Simulation summary

* 4H-SiC, Mg–Al defect pair (MgSi–AlSi), 4H, charge state 0, S = 3/2, hexagonal and quasi-cubic Si sites, approximately Cs symmetry: PBEsol on HSE06 geometries combined contribution of all aluminum atoms to the net spin magnetisation 0.02 electrons, combined contribution of all carbon atoms to the net spin magnetisation 2.66 electrons, combined contribution of all magnesium atoms to the net spin magnetisation 0.13 electrons, combined contribution of all silicon atoms to the net spin magnetisation 0.19 electrons
* wurtzite AlN [P63mc], Sc on Al's site next to a vacancy of N, charge +2, spin 1/2, about Cs symmetry: DD-PBE0 on HSE06 geometries combined contribution of all aluminum atoms to the net spin magnetisation 0.51 electrons, combined contribution of all nitrogen atoms to the net spin magnetisation 0.24 electrons, combined contribution of all scandium atoms to the net spin magnetisation 0.24 electrons
* theta-Al2O3, H–F defect pair (H(i)–F(O)), charge state -1, total spin 1/2, O site with CN = 3 (avg. O–Al 1.83 Å), point group ≈ C1: DD-PBE0 on HSE06 geometries (remark: this charge is never the stable one) combined contribution of all aluminum atoms to the net spin magnetisation 0.57 electrons, combined contribution of all fluorine atoms to the net spin magnetisation 0.07 electrons, combined contribution of all hydrogen atoms to the net spin magnetisation 0.03 electrons, combined contribution of all oxygen atoms to the net spin magnetisation 0.33 electrons
* zircon-type HfSiO4, Y–Al defect pair (YHf–AlSi), net charge -1, electron spin 1/2, roughly Cs local symmetry: HSE combined contribution of all aluminum atoms to the net spin magnetisation -0.01 electrons, combined contribution of all hafnium atoms to the net spin magnetisation -0.01 electrons, combined contribution of all oxygen atoms to the net spin magnetisation 1.02 electrons, combined contribution of all silicon atoms to the net spin magnetisation 0.00 electrons, combined contribution of all yttrium atoms to the net spin magnetisation 0.00 electrons